Calculated properties

Calculations on GaInAsSb [P3m1] with PET-MAD-S 1.6 (machine-learned potential) yield a lowest optical phonon at the zone centre (negative if imaginary) of 47.55 cm⁻¹.

Calculations on LiH [Fm-3m] (-1% biaxial strain in the (001) plane) with PET-OMAD-S (machine-learned potential) yield an energy relative to the unstrained cell of 0.451 meV/atom and a mean in-plane stress, positive in tension of -0.924 GPa.

Calculations on OsO2 [P42/mnm] with DFT-PBEsol yield a resistivity times mean free path, ρλ (along c) of 15.77 10⁻¹⁶ Ω m².

With DFT-r2SCAN, we obtain for B2 ScAg a bulk modulus of 89 GPa.